Computed values

r2SCAN+rVV10 gives the etch step CH3Cl(g) → CH3 (on 1 Si) + Cl (on 1 Si) (CH3Cl breaking its C-Cl bond) on bare Si(100)-p(2×2) buckled-dimer surface (surface unit cell of 1.18 nm²) (remark: not checked against measurements) a reactant adsorption energy before reaction (negative means binding) of -0.68 eV and an energy of reaction, separated reactants to product of -3.30 eV.

RPBE//r2SCAN+rVV10 gives the reaction O-InMe2* + O → O-InMe(CH2)* + OH (hydrogen abstraction by a radical; following O-H* + InMe3 → O-InMe2* + CH4; the grafted In is bonded to one O and one OH of the surface) on SiO2(101) (α-cristobalite, 4.9 single silanols/nm²) (1.63 nm² surface cell) (remark: not checked against measurements; no other adsorption site was searched) an E_ads before reaction (negative = bound) of -0.33 eV.